According to GGA-PBEsol, BaLiTeF (space group P4/nmm, no. 129) (-1.6% biaxial strain in the (110) plane) has a calculated smallest direct gap of 2.508 eV.
According to r²SCAN, ordered In0.75Ga0.25Te (space group I422, no. 97) (at 0.5 GPa) has a calculated smallest direct gap of 0.325 eV.
At the LAK level, Pb2HfNbO6 (space group P4/mmm, no. 123) (at 5 GPa) shows a density of states within about 0.2 eV of the Fermi level of 0.382 states/eV per atom.
According to GGA-PBEsol, Na3AlCSe (space group Ima2, no. 46) has a volume of 19.9 Å³/atom.
At the PET-OMAD-S (machine-learned potential) level, GaAlN2 (space group P3m1) (+2% biaxial strain in the (0001) plane) shows a volume of 11.3 Å³/atom.
At the GGA-PBEsol level, PtPdSi (space group I-4m2, no. 119) (on the lattice of PtNiSi) shows a mean distance to the nearest neighbour of 2.379 Å and a mean distance from the Pd site to its 4 nearest neighbours of 2.379 Å.
At the GGA-PBE level, Na2H2SbCl (space group Pm) (at 1 GPa) shows a calculated smallest direct gap of 0.942 eV.
At the DFT-LDA level, FeB-type TiSi (space group Pnma, no. 62) (+1.5% uniaxial strain along [100]) shows a calculated band gap of 0.00 eV. In the lab, unstrained TiSi (Pnma) shows a band gap of 0 eV (metallic, no gap).